A (1-10)-oriented surface of Rh4GaGeAs2 (P1, #1) was studied in r2SCAN (remark: on the second side of (1−10), next to Rh), where its r2SCAN E_act for H2_ads dissociation equals 0.17 eV, its energy of dissociatively adsorbed H2 with adjacent fragments, using the r²SCAN functional equals -0.34 eV and its r²SCAN transition state energy for dissociative chemisorption of H2 equals -0.27 eV.
Within r2SCAN+rVV10, a neutral Te vacancy in Sr12Ca4BiAs3Te10 (Pm, #6) (in the tellurium-rich limit) is found to have an E_form of 4.6 eV.
Within r2SCAN, LuMgAlSiO6 (Pc) is found to have a net magnetic moment μ of 0.0 μB/atom.
BiAsO5 (Cc) was studied in r2SCAN+rVV10, where its formation enthalpy equals -0.9 eV atom⁻¹.
Within r2SCAN, Cs2Na10Pt13Cu10 (C2/m) is found to have a work function of the most stable termination of the lowest-energy surface of 1.12 eV.
Fe4Ge2B (I4/mcm, #140) was studied in r2SCAN, where its formation enthalpy equals -0.1 eV atom⁻¹.
Within RPBE, a (001)-oriented surface of ZrZn2Al (P4/mmm, #123) is found to have a RPBE ΔE_ads(*Cl) of -1.73 eV, an OH adsorption energy (RPBE) of -1.25 eV and an E_ads(Cl) − E_ads(OH) (RPBE) of -0.48 eV.
YRhWO6 (Pna21, #33) was studied in r2SCAN, where its formation enthalpy equals -2.4 eV atom⁻¹.
Within r2SCAN, a single oxygen impurity atom in YTh3C4 (R-3m, #166) is found to have a solution energy of O on the C site of -7.45 eV, a solution energy of O on the C site at saturation of -0.88 eV and a ΔV per O-for-C substitution of -0.7 Å³.
A (110)-oriented surface of RaCaTi2O6 (Pm-3m, #221) was studied in r2SCAN+rVV10, where its specific surface energy equals 1.4 J m⁻².
Within the study of adsorption in HSE06 (starting from r2SCAN's structures), the (001) surface of CuGeAsTe (C2/m) is found to have a HSE06 adsorption energy of COOH of -0.22 eV, a HSE06 adsorption energy of HCOO of -0.14 eV and an adsorption energy of COOH relative to that of HCOO at the HSE06 level of -0.08 eV.
Within r2SCAN, Ta2Au6Al (Fmmm) is found to have a mean atomic volume of 17 Å^3/atom.
Within G0W0 from r2SCAN, Li6Nb5WOF35 (P1, #1) is found to have a one-shot GW band gap of 7.84 eV.
Within HSE06, TiSi2N4 (P-3m1, #164) is found to have a calculated bandgap of 1.6 eV.
Within r2SCAN, a single oxygen impurity atom in B1 americium mononitride is found to have a solution energy of O on the N site of -5.73 eV, a solution energy of O on the N site at saturation of -0.03 eV and a ΔV per O-for-N substitution of 1.1 Å³.
Within HSE06, Ca4Ti3O10 (P21/c, #14) is found to have a net magnetic moment μ of 0.0 μB/atom.
Si39BC39Sb (P1, #1) was studied in r2SCAN, where its calculated bandgap equals 2.4 eV.
Within r2SCAN, CsRbSc4Hf6N12 (Pmma, #51) is found to have a bulk elastic modulus of 174 GPa.
Hg3As4O12I2 (P-1) was studied in r2SCAN+rVV10, where its net magnetic moment μ equals 0.0 μB/atom.
Within LDA, full-Heusler Fe2TiSi (compare: elements) is found to have a DFT-LDA atomic volume of 10.84 Å^3/atom and an E_f (LDA) of -0.788 eV atom⁻¹.
Within r2SCAN, Zr2CuSi2PSe (P4/nmm, #129) is found to have a bulk elastic modulus of 88 GPa.
Within r2SCAN+rVV10, TiSi6(BH4)4F24 (C2) is found to have a formation enthalpy of -2.0 eV atom⁻¹.
Within r2SCAN+rVV10, the (100) surface of PdPtSb2Se2 (Pca21) is found to have a specific surface energy of 0.6 J m⁻².
Within r2SCAN, BaSc8As5Se5 (P2/m, #10) is found to have a mean atomic volume of 24 Å^3/atom.